Q: What does ωB97M-V/SMD//B3LYP-D4 with no outer waters give for the aqueous [GeF$_2$(OH)]⁻ ion (trigonal-pyramidal shape, multiplicity 1)?
A: The Ge IAO atomic charge is 0.89 e, the mean q$_{IAO}$ per F ligand is -0.66 e, the OH ligand charge (IAO) is -0.56 e and the most positive H atomic charge (IAO) is 0.383 e.